Computed values

r²SCAN predicts that orthorhombic CoLa2Mg4Pd (Amm2) has a volume of 24 Å³/atom.
r²SCAN gives tetragonal LaLiOS (P4/nmm) an electron density of states mass of 0.84 m_e, an effective density of conduction states at 300 K of 1.9e+19 per cm³, a distance to the next conduction band of 0.08 eV, a hole mass of 1.4 m_e, a hole density of states mass of 2.6 m_e and an effective density of valence states at 300 K of 1.1e+20 per cm³.
r²SCAN predicts that monoclinic Ge2NiPt (P21/m) has a mean Bader basin volume (Ni) of 12.0 Å³, a mean Bader basin volume (Pt) of 19.1 Å³ and a mean Bader basin volume (Ge) of 14.3 Å³.
HSE06 gives triclinic Ag3Cr(NH3)6(CN)6·2H2O (P-1) a theoretical band gap of 4.3 eV.